First-principles data

Hf4InGaO2 in P-6m2 / r2SCAN / formation energy: -1.36 eV/atom
Ta2MoZn in P4/mmm / PBEsol / formation energy: -0.07 eV/atom
cobalt(II) metavanadate in C2/m, no. 12 / rMS-RPBEl (remark: doubtful: it includes the strain energy of another functional's geometry) / formation energy: -1.86 eV/atom
Ge2Sb2Se5 in R3m / rev-vdW-DF2 / formation energy: -0.25 eV/atom
distrontium stannate in P21/m, no. 11 / MS-B86bl / formation energy: -2.14 eV/atom
MgBiS2I in C2/m / PBEsol / formation energy: -0.89 eV/atom
CdSnS2 in P4/mmm / RPA@r²SCAN / formation energy: -0.59 eV/atom
Cd2Zn2Se3Te in Cm / r²SCAN+rVV10 / formation energy: -0.69 eV/atom
NbTi5C6 in P-3m1, no. 164 / AM05 (remark: doubtful: it includes the strain energy of another functional's geometry) / formation energy: -0.82 eV/atom
WTiZrSnS8 in P-1, no. 2 / N12 / formation energy: -0.81 eV/atom
Nb2MoO8 in P1, no. 1 / PBEsol / formation energy: -2.44 eV/atom
ZrTa2W3 in P4/mmm, no. 123 / MS1 / formation energy: 0.03 eV/atom
Ca2Rh6GaSnGe2 in P-6m2, no. 187 / SevenNet-0 (machine-learned potential) / formation energy: -0.68 eV/atom
Y2AsPSe8 in C2, no. 5 / HSE06+D3(BJ) / formation energy: -0.86 eV/atom
Y10PN in P2/m, no. 10 / r2SCAN / formation energy: -0.55 eV/atom
Y2ScZrP4 in P2/m, no. 10 / OFR2 (remark: doubtful: it includes the strain energy of another functional's geometry) / formation energy: -1.67 eV/atom
Mn6Mo2W in Fmmm, no. 69 / r2SCAN (remark: doubtful) / formation energy: 0.16 eV/atom
Al8P3As4Sb in Pm, no. 6 / AM05 / formation energy: -0.38 eV/atom
CaMgBiH in P4/nmm, no. 129 / r2SCAN / formation energy: -0.64 eV/atom
AgSbSe in C2/m / PBEsol / formation energy: -0.02 eV/atom
Ti3Si in Pm-3n, no. 223 / SevenNet-0 (machine-learned potential) / formation energy: -0.55 eV/atom
Ta4Se3S5 in P3m1, no. 156 / LDA (remark: doubtful: it includes the strain energy of another functional's geometry) / formation energy: -1.05 eV/atom
VRu2Zn in P4/mmm / HSE06 (remark: doubtful: it includes the strain energy of another functional's geometry) / formation energy: -0.40 eV/atom
Zn2In in Cmcm, no. 63 / vdW-DF3-opt1 / formation energy: 0.12 eV/atom
Rb2SrSn2Se4 in C2/m, no. 12 / PET-MAD-S 1.6 (machine-learned potential) / formation energy: -1.23 eV/atom
Mg2SnGeN4 in Pmn21, no. 31 / LDA / formation energy: -0.75 eV/atom
Ru4Ni2AlGa5 in I4mm, no. 107 / r2SCAN / formation energy: -0.43 eV/atom
Zn2AlGaP2O2 in Pc, no. 7 / LDA (remark: doubtful: it includes the strain energy of another functional's geometry) / formation energy: -1.09 eV/atom
BeCd3TeSe3 in R3m, no. 160 / BEEF-vdW / formation energy: -0.54 eV/atom
Zr3Se4Te2 in P-3m1, no. 164 / HSE06 (remark: doubtful: it includes the strain energy of another functional's geometry) / formation energy: -1.38 eV/atom
K2CdGeSe4 in I-4, no. 82 / rMS-RPBEl / formation energy: -0.79 eV/atom
CaZnSi3 in I4mm, no. 107 / r²SCAN+SOC / formation energy: -0.13 eV/atom